Task: estimate the r²SCAN shifted to the HSE06 gap result for orthorhombic Al2AmS4 [Cccm, orthorhombic].
Answer: index of refraction along a at a wavelength of 589 nm 2.35, index of refraction for b-polarized light (589 nm) 2.36 and n (E ∥ c, λ = 589 nm) 2.34

Q: What does r2SCAN give for monoclinic YCoAl11 [C2/m, monoclinic]?
A: The ΔEf is -0.19 eV/atom.

Q: What does r2SCAN give for Li2ZnSiSe4 [Pc]?
A: The ΔEf is -0.99 eV/atom.

Task: estimate the r²SCAN+rVV10 result for monoclinic Mn2NbTe3 [P21/m, monoclinic].
Answer: energy above the ground-state hull 93 meV/atom, E_coh 3.99 eV/atom, D_calc 6.07 g/cm³ and formation energy with SOC -0.447 eV/atom

Task: estimate the r2SCAN result for monoclinic RhAu5 [Cm, monoclinic].
Answer: shortest Au–Au distance 2.82 angstrom and shortest Rh–Au bond length 2.82 angstrom

Task: estimate the r2SCAN result for Cs3Be2PaO6 [P-3m1].
Answer: K/G 2.03, P-wave velocity VP 3.90 km/s, transverse sound velocity 2.12 km/s, average speed of sound 2.37 km/s, ΘD 266 K and minimum lattice thermal conductivity κ_min 0.65 W/m-K

Q: What does HSE06 give for tetragonal Tl2AgZnF6 [I4/mmm, tetragonal]?
A: The max. abs. magnetic moment per Ag atom (within atomic spheres) is 0.62 Bohr magnetons.

Q: What does r²SCAN+rVV10 give for trigonal RbTlPuCl6 [P-31c, trigonal]?
A: The cell volume per atom is 33.5 Å3/atom.

Q: What does r²SCAN+U give for monoclinic CaCmV2O6 [Pc, monoclinic]?
A: The electron effective mass at 2° from c* is 1.6 m₀, the effective mass of electrons at an angle of 2° to the crystallographic a axis is 4.5 m₀ and the electron effective mass along the b axis is 6.0 m₀.

Q: What does r2SCAN give for orthorhombic Y5Si2As2 [Cmce, orthorhombic]?
A: The interband ε2 at 0.5 eV is 32, the interband ε2 at 0.75 eV is 17, the interband ε2 at 1 eV is 14, the interband ε2 at 1.25 eV is 8.7, the interband ε2 at 1.5 eV is 11 and the interband ε2 at 2 eV is 14.

Task: estimate the HSE06 result for triclinic C4H18N2O9P2Zn [P-1, triclinic].
Answer: calculated band gap 6.83 eV

Task: estimate the r2SCAN result for monoclinic Ca2Cu2Sn3 [C2/m, monoclinic].
Answer: unscreened Drude plasma energy 4.83 eV, unscreened plasma energy (minimum over polarisation directions) 4.13 eV, lowest plasmon energy 12.66 eV, quasi-static Q_LSPR (−ε1/ε2) at 633 nm 0.46, opaque-surface solar absorptance α_sol 37 % and T_lum (film thickness 10 nm) 28 %

Q: What does r2SCAN give for tetragonal KTl2InF6 [I4/m, tetragonal]?
A: The cell volume per atom is 18.4 Å3/atom.

Q: What does r²SCAN+U give for rhombohedral Cd2FePuO6 [R-3, rhombohedral]?
A: The calculated band gap is 1.47 eV.

Q: What does r2SCAN give for cubic CaAcMg2 [Fm-3m, cubic]?
A: The mean net atomic charge of Ca from Bader analysis is 1.24 e, the mean net atomic charge of Ac from Bader analysis is 0.60 e and the mean net atomic charge of Mg from Bader analysis is -0.92 e.

Task: estimate the r2SCAN result for monoclinic KNa2PO2S2 [C2, monoclinic].
Answer: mh at 18° to the (001) plane normal 1.3 m₀, hole eff. mass (b direction) 5.8 m₀ and valence-band hole effective mass at an angle of 18° to a 11 m₀

Q: What does r²SCAN shifted to the HSE06 gap give for rhombohedral Pa2O4Se [R-3m, rhombohedral]?
A: The n(0) is 3.00, the optical dielectric constant is 9.00, the real part of the complex refractive index at 589 nm is 3.64, the Δn(λ → ∞) is 0.031, the birefringence (λ = 589 nm) is 0.162 and the photon energy at which the direct absorption coefficient reaches 1 μm⁻¹ is 1.93 eV.

Q: What does r2SCAN give for Egyptian blue (CaCuSi4O10)?
A: The on-site magnetic moment m_Cu is 0.71 Bohr magnetons.

Task: estimate the r²SCAN+rVV10 result for C26H32Cd2N6O12 [P-1].
Answer: mean net atomic charge of N from Bader analysis -0.98 e, mean net atomic charge of H from Bader analysis 0.21 e, mean net atomic charge of Cd from Bader analysis 1.38 e, mean net atomic charge of C from Bader analysis 0.44 e and mean net atomic charge of O from Bader analysis -1.26 e

Q: What does r2SCAN give for orthorhombic LaZn2AlSi [Imm2, orthorhombic]?
A: The elastic constant C11 is 142 GPa, the elastic constant C12 is 44.5 GPa, the elastic constant C13 is 53.9 GPa, the elastic constant C22 is 144 GPa, the elastic constant C23 is 66.4 GPa and the elastic constant C33 is 148 GPa.

Task: estimate the r²SCAN+rVV10 shifted to the HSE06 gap result for 2H-WTe2 [P63/mmc, hexagonal].
Answer: calculated offset of the absorption onset above the band gap 0.12 eV, photon energy at which the direct absorption coefficient reaches 10 μm⁻¹ 1.61 eV, linear absorption coefficient (direct transitions, 589 nm) 22 per μm and ideal solar cell efficiency η (thickness L = 0.5 μm, direct absorption) 29.5 %

Task: estimate the r2SCAN result for tetragonal KPb [I41/acd, tetragonal].
Answer: n-type DOS effective mass 0.83 m₀, effective conduction band density of states (300 K) 1.9e+19 per cm³, energy separation between the two lowest conduction bands 0.00 eV, hole effective mass mh* 0.44 m₀, valence-band density-of-states effective mass 0.37 m₀ and valence-band effective DOS at 300 K 5.6e+18 per cm³

Task: estimate the r2SCAN result for cubic LiTl [Pm-3m, cubic].
Answer: unscreened Drude plasma energy 8.92 eV, lowest plasmon energy 10.34 eV, quasi-static Q_LSPR (−ε1/ε2) at 633 nm 6.0, opaque-surface solar absorptance α_sol 8 %, T_lum (film thickness 10 nm) 37 % and average interband contribution to Im(ε) in the 800–2500 nm range 32

Q: What does r2SCAN give for tetragonal TiTaCo2 [P4/mmm, tetragonal]?
A: The log-log slope of magnetic moment versus volume is 1.12 and the inverse volume compressibility is 188 GPa.

Task: estimate the r2SCAN result for tetragonal LaAu2O4 [I41/a, tetragonal].
Answer: ab-plane hole mass 10 m₀ and hole effective mass along the c axis 6.6 m₀

Task: estimate the r2SCAN result for rhombohedral YMgPd4Zn2 [R-3m, rhombohedral].
Answer: Vzz(Zn) 3.66 ×10²¹ V/m², EFG asymmetry parameter η at the Zn site 0.00, magnitude of CQ(Zn) 10.8 MHz and highest ν_NQR(Zn) 3.24 MHz

Q: What does r2SCAN give for tetragonal La2Rh4ZnSb3 [P-4m2, tetragonal]?
A: The inverse volume compressibility is 120 GPa.

Q: What does r²SCAN+U give for CsRb2UF6 [R3]?
A: The E_VBM − E_VBM(opposite spin) is 5.80 eV and the opposite-spin conduction band edge above the CBM is 0.06 eV.

Q: What does r²SCAN shifted to the HSE06 gap give for monoclinic CmB3O6 [C2/c, monoclinic]?
A: The photon energy at which the direct absorption coefficient reaches 1 μm⁻¹ is 7.07 eV, the calculated offset of the absorption onset above the band gap is 0.19 eV, the photon energy at which the direct absorption coefficient reaches 10 μm⁻¹ is 8.42 eV, the linear absorption coefficient (direct transitions, 589 nm) is 0.00 per μm and the ideal solar cell efficiency η (thickness L = 0.5 μm, direct absorption) is 0.0 %.

Q: What does r2SCAN give for tetragonal Sc2NiAu3 [P4mm, tetragonal]?
A: The volume-normalized absorption cross section of a small nanosphere in water (400–700 nm) is 11 μm²/μm³ and the volume-normalized absorption cross section of a small nanosphere in water (700–1350 nm) is 7.8 μm²/μm³.

Task: estimate the r2SCAN result for cubic CuMn2Se4 [Fd-3m, cubic].
Answer: cell volume per atom 20.4 Å3/atom

Task: estimate the HSE06 result for tetragonal ordered MgSe0.5S0.5 [P-4m2, tetragonal].
Answer: calculated lowest direct bandgap 3.83 eV and calculated energy gap including spin-orbit interaction 3.74 eV